amorphous SiO2 with 4.1 OH per nm², reaction C4H12NSi* + H2O → C4H13NOSi + H* at a full inhibitor layer of bis(dimethylamino)dimethylsilane (bound by SiMe2(NMe2)2 + H* → SiC4H12N* + C2H7N; 2.1 per nm²), 1.45 nm² cell; r2SCAN+rVV10 (remark: one patch of a glass that a learned potential made; the slab has a lower form); atoms-in-molecules (AIM) charge of the reacting Si atom at the transition state: 3.08 e; atoms-in-molecules (AIM) charge of the reacting H atom at the transition state: 0.65 e